Calculated properties

Ni/Si-terminated NiSi(111) with one Ni atom 4.0 Å below the surface replaced by Sb, lattice constants ordered b < a < c
functional: RPBE on rescaled rev-vdW-DF2 geometries
remark: the same calculation in rev-vdW-DF2 missed its lab check on pure metals; metastable, as a structure with a displaced host atom lies over 1 eV lower
substitution energy (Sb taken from gaseous SbH3 minus 3/2 H2, Ni returned to ferromagnetic solid Ni): 3.13 eV

Mo in place of one Si atom 5.1 Å below the Si-terminated C49-TiSi2(021) surface, axes a < c < b
functional: rev-vdW-DF2
remark: this method missed its lab check on pure metals; the real surface would probably be partly covered by its own adatoms
substitution energy (Mo taken from solid Mo, Si returned to solid Si): 2.17 eV

S_Ru defect 4.6 Å below the Ru(10-10) surface
functional: RPBE on rescaled rev-vdW-DF2 geometries
remark: the same calculation in rev-vdW-DF2 missed its lab check on pure metals
substitution energy (S taken from gaseous H2S minus H2, Ru returned to solid Ru): 2.40 eV

C_Rh defect 1.8 Å below the Rh(100) surface, C displaced from the lattice site after relaxation
functional: r²SCAN+rVV10 on rescaled rev-vdW-DF2 geometries
remark: the same calculation in rev-vdW-DF2 missed its lab check on pure metals
substitution energy (C taken from gaseous CH4 minus 2 H2, Rh returned to solid Rh): 2.08 eV
segregation energy (from the like site 3.7 Å deep, negative if this site is favored): -1.70 eV

Mo in place of one Si atom 2.5 Å below the Si-terminated tetragonal MoSi2(112) surface
functional: BEEF-vdW on rescaled rev-vdW-DF2 geometries
remark: the same calculation in rev-vdW-DF2 missed its lab check on pure metals
substitution energy (Mo taken from solid Mo, Si returned to solid Si): 1.91 eV
segregation energy (from the like site 4.4 Å deep, negative if this site is favored): -0.34 eV

I_W in WSi2(112) (tetragonal, Si-terminated, site depth 5.1 Å)
functional: RPBE on rescaled rev-vdW-DF2 geometries
remark: the same calculation in rev-vdW-DF2 missed its lab check on pure metals; metastable, as a structure with a displaced host atom lies lower
substitution energy (I taken from gaseous HI minus ½ H2, W returned to solid W): 7.75 eV

Sb in place of one Co atom 0.1 Å below the Co/Si-terminated CoSi(100) surface, Sb relaxes off the site
functional: rev-vdW-DF2
remark: this method missed its lab check on pure metals; the clean slab may be magnetic; metastable, as the impurity lies lower away from the site
substitution energy (Sb taken from gaseous SbH3 minus 3/2 H2, Co returned to ferromagnetic solid Co): -1.12 eV

Ru_Rh in RhSi(011) (structure type MnP, Si termination, depth 3.3 Å), lattice constants ordered b < a < c
functional: rev-vdW-DF2
remark: this method missed its lab check on pure metals
substitution energy (Ru taken from solid Ru, Rh returned to solid Rh): 0.61 eV

Sn_Mo defect 4.4 Å below the Mo(110) surface
functional: rev-vdW-DF2
remark: this method missed its lab check on pure metals
substitution energy (Sn taken from solid α-Sn, Mo returned to solid Mo): 0.66 eV

F_Ir defect 2.2 Å below the Ir(111) surface
functional: rev-vdW-DF2
remark: this method missed its lab check on pure metals
substitution energy (F taken from gaseous HF minus ½ H2, Ir returned to solid Ir): 4.13 eV
segregation energy (from the like site 4.4 Å deep, negative if this site is favored): -0.43 eV

B substituting for one Al atom at a depth of 4.0 Å in Al-terminated Al3Ti(110)
functional: RPBE on rescaled rev-vdW-DF2 geometries
remark: the same calculation in rev-vdW-DF2 missed its lab check on pure metals
substitution energy (B taken from gaseous BH3 minus 3/2 H2, Al returned to solid Al): 0.65 eV

Ru substituting for one Si atom at a depth of 1.5 Å in Si-terminated CoSi2(111)
functional: RPBE on rescaled rev-vdW-DF2 geometries
remark: the same calculation in rev-vdW-DF2 missed its lab check on pure metals; the thin clean slab is slightly more stable with its upper planes slid
substitution energy (Ru taken from solid Ru, Si returned to solid Si): 0.62 eV
segregation energy (from the like site 6.1 Å deep, negative if this site is favored): 0.30 eV

Pt_Cu defect 3.6 Å below the Cu(100) surface
functional: RPBE on rescaled rev-vdW-DF2 geometries
remark: the same calculation in rev-vdW-DF2 missed its lab check on pure metals
substitution energy (Pt taken from solid Pt, Cu returned to solid Cu): -0.60 eV
segregation energy (from the like site 5.4 Å deep, negative if this site is favored): 0.00 eV

single Ga_Al defect 4.7 Å beneath the Al-terminated (001) surface of θ-CuAl2
functional: BEEF-vdW on rescaled rev-vdW-DF2 geometries
remark: the same calculation in rev-vdW-DF2 missed its lab check on pure metals
substitution energy (Ga taken from gaseous GaH3 minus 3/2 H2, Al returned to solid Al): -1.15 eV

Ga substituting for one Si atom at a depth of 1.4 Å in Si-terminated NiSi2(111)
functional: rev-vdW-DF2
remark: this method missed its lab check on pure metals
substitution energy (Ga taken from gaseous GaH3 minus 3/2 H2, Si returned to solid Si): -1.47 eV
segregation energy (from the like site 4.6 Å deep, negative if this site is favored): 0.25 eV

As_Sc defect 2.6 Å beneath the Al/Sc-terminated (111) surface of Al3Sc, As displaced from the lattice site after relaxation
functional: r²SCAN+rVV10 on rescaled rev-vdW-DF2 geometries
remark: the same calculation in rev-vdW-DF2 missed its lab check on pure metals
substitution energy (As taken from gaseous AsH3 minus 3/2 H2, Sc returned to solid Sc): 1.94 eV
segregation energy (from the like site 4.9 Å deep, negative if this site is favored): -0.74 eV

C in place of one Ta atom 3.3 Å below the Si-terminated TaSi2(10-12) surface, C relaxes off the site
functional: rev-vdW-DF2
remark: this method missed its lab check on pure metals; a host atom moved far off its site
substitution energy (C taken from gaseous CH4 minus 2 H2, Ta returned to solid Ta): 5.44 eV